First-principles data

r2SCAN run on VO(AsO4) in Pna21 finished: mean Bader charge (V) = 2.41 e, mean Bader charge (As) = 2.90 e, mean Bader charge (O) = -1.06 e
r2SCAN+U run on CrYF7 in P2_1/c, monoclinic finished: mean Bader charge (Y) = 2.45 e, mean Bader charge (Cr) = 2.37 e, mean Bader charge (F) = -0.69 e